Simulation summary

Crystal; System; Theory; Remark; Result
clean Co(0001) surface; "surface Co atom (bonded to H and 9 Co; level with the adsorbate-free surface's top heavy atom; one of 2 alike) beside reacted RuCp2 (split into C10H9Ru (on Co) and H (on Co)), coverage = 1.19/nm2"; r2SCAN+rVV10; other products may be lower; "interatomic distance between bonded Co and H atoms 1.74 angstrom; minimum Co–Co bond length 2.39 angstrom; longest Co-Co bond distance 2.50 angstrom"
CoSi2(111) without adsorbates, its outer trilayer consisting of one Co plane between two Si planes; "surface Co atom (bonded to H and 7 Si, and to Al of the adsorbate; 0.4 Å below the adsorbate-free surface's top heavy atom) beside reacted AlHMe2 (split into CH3Al (on Co and Si), H (on Co and Si) and CH3 (on Si)), coverage = 0.91/nm2"; r2SCAN+rVV10; other products may be lower; "interatomic distance between bonded Co and H atoms 1.59 angstrom; min. Co-Si bond distance 2.27 angstrom; Co-Si bond length (max) 2.48 angstrom; length of the Co-Al bond to the adsorbed species 2.70 angstrom"